Simulation summary

At the PBEsol level, Ca₂SO (#123) (remark: doubtful: the cell and its end members may not have kept one structure) shows an energy of mixing from CaS and CaO in the Fm-3m structure of 277.8 meV/atom.